Simulation summary

According to Ziman's formula (on r2SCAN's electron-phonon coupling, with PBEsol's spin-orbit correction), hexagonal TaNbC₂ in #194 (spin-orbit: if heavy) has a temperature coefficient of the phonon-limited resistivity at 300 K (r2SCAN, with any spin-orbit correction) of 0.445 % per K. At the Ziman's formula (on r2SCAN's electron-phonon coupling, with PBEsol's spin-orbit correction) level, Ir3Zn2Al in P-3m1 (spin-orbit: if heavy) shows a temperature coefficient of the phonon-limited resistivity at 300 K (r2SCAN, with any spin-orbit correction) of 0.355 % per K. At the Ziman's formula (on r2SCAN's electron-phonon coupling, with PBEsol's spin-orbit correction) level, tetragonal ScHf₂ZrN₄ in #123 (spin-orbit: if heavy) shows a temperature coefficient of the phonon-limited resistivity at 300 K (r2SCAN, with any spin-orbit correction) of 0.430 % per K. At the Ziman's formula (on r2SCAN's electron-phonon coupling, with PBEsol's spin-orbit correction) level, tetragonal Ta₂W₃Sb₂ in #139 (spin-orbit: if heavy) shows a temperature coefficient of the phonon-limited resistivity at 300 K (r2SCAN, with any spin-orbit correction) of 0.351 % per K.